Li3BiS4 [#121] was studied in mBEEF, where its conduction-band effective mass equals 0.89 m_e.
Within HSE, CsRbGe2F6 [#6] is found to have a calculated direct band gap of 4.998 eV.
Ta2RhCu [P4/mmm] was studied in GGA-PBEsol, where its DOS within ~0.2 eV of E_F equals 0.970 states/eV per atom, its mean Fermi speed equals 3.961 10⁵ m/s, its isotropically averaged Drude plasma energy equals 6.290 eV, its ħω_p,ab equals 6.584 eV, its free-carrier plasma energy in the c direction equals 5.657 eV and its ρ_0λ averaged over transport directions equals 6.480 10⁻¹⁶ Ω m².
Within HSE, CaAg2In [#225] (on the lattice of YAg2In) (remark: doubtful) is found to have a mean Fermi speed of 9.323 10⁵ m/s.
Zr6InAl [#200] was studied in mBEEF, where its calculated band gap E_g equals 0.00 eV.
RbBrF2 [#166] was studied in GGA-PBEsol, where its min. optical phonon freq. at Γ (imag. as negative) equals 64.68 cm^-1, its average high-frequency dielectric constant equals 2.173, its isotropically averaged refractive index n(λ → ∞) equals 1.474 and its Δn (n_e − n_o) equals 0.199.
Within PET-OMat-S (machine-learned potential), Pd2Cd5Au [#65] (remark: doubtful: it relaxed to a cell whose proportions differ from the given one's by over 8%) is found to have a volume of 18.8 A^3/atom.
Sr3ZnIn2 [#123] was studied in GGA-PBEsol (remark: without LO-TO splitting), where its top zone-centre optical mode equals 117 cm^-1.
Within GGA-PBEsol, AgAuSn8 [#21] (-1% biaxial strain in the (100) plane) (remark: without LO-TO splitting) is found to have a top zone-centre optical mode of 152 cm^-1.
Within vdW-DF-cx, YScAlN3 [P3m1] (remark: doubtful: it includes the strain energy of another functional's geometry) is found to have a ΔH_f of -1.90 eV/atom.
Within WC, W2Co [#140] is found to have a DOS within ~0.2 eV of E_F of 0.865 states/eV per atom.
Hf2TiO6 [C2/m] was studied in r2SCAN+D3(BJ)-ATM, where its average high-frequency dielectric constant equals 4.280 and its isotropically averaged refractive index n(λ → ∞) equals 2.069.